| Compound | Symmetry | Case | Method | Result |
|---|---|---|---|---|
| Ga<sub>2</sub>TeS<sub>2</sub> | I4<sub>1</sub>md | - | r2SCAN+rVV10 | largest principal value of the r2SCAN BTE lattice thermal conductivity tensor at 300 K 4.69 W/m-K |
| CdCr<sub>2</sub>Te<sub>4</sub> | Fd-3m | - | r²SCAN | volume per atom 28 Å³ per atom |
| Fe<sub>8</sub>Ni | I4/mmm | - | r²SCAN | volume per atom 12 Å³ per atom |
| CaHf(BO<sub>3</sub>)<sub>2</sub> | R-3 | gap: HSE06, wavelength: 589, thickness: 500 | r²SCAN | calculated Kane energy at the minimum direct band gap 0.24 eV |
| Zr<sub>3</sub>WN<sub>6</sub> | Cmc2<sub>1</sub> | temperature: 300, mass of: Zr, mass: 178.5 | Boltzmann equation in r2SCAN, with Zr's mass set to 178.5 | relative coherence contribution to the lattice thermal conductivity at 300 K (BTE, r2SCAN, one element's mass changed) 6.00 %; four-phonon contribution to the total scattering rate of heat-carrying phonons at 300 K with one element's mass modified (BTE, r2SCAN) 4.0 %; phonon mean free path at 50% cumulative lattice thermal conductivity at 300 K (BTE, r2SCAN, one element's mass changed) 46.1 nm; κ<sub>L</sub> along a at 300 K (BTE, r2SCAN, one element's mass modified) 6.72 W/m-K; κ<sub>L</sub> along b at 300 K (r2SCAN, phonon BTE, modified mass for one element) 4.42 W/m-K; κ<sub>ph</sub> ∥ c (300 K, phonon BTE, DFT-r2SCAN, modified mass for one element) 7.43 W/m-K |
| Fe<sub>6</sub>Sn<sub>23</sub> | Fm-3m | - | r²SCAN | largest atomic magnetic moment 2.50 μ_B; μ_0M_s 0.00 T; abs(P(E<sub>F</sub>)) 0.00 %; lowest energy among non-FM spin configurations, referenced to FM -49 meV per magnetic atom |
| wurtzite beryllium telluride | P6<sub>3</sub>mc | - | r²SCAN | volume per atom 23 Å³ per atom |
| Zr<sub>6</sub>MnBi<sub>2</sub> | P-62m | - | r2SCAN+rVV10 | shear modulus 54 GPa; tensile modulus 138 GPa |
| LiCaSn | P-6m2 | - | r²SCAN | total magnetic moment per atom 0.0 μB/atom |
| ZrNbC<sub>2</sub> | I4<sub>1</sub>/amd | - | r²SCAN | E<sub>form</sub> -0.8 eV per atom |
| ZrTa<sub>2</sub>C<sub>3</sub> | Immm | - | r²SCAN | electron-phonon resistivity at 300 K 20 micro-ohm cm |
| LuZn<sub>3</sub>GaO<sub>6</sub> | R3m | (10-11) face | r²SCAN | surface energy γ 1.1 J/m^2 |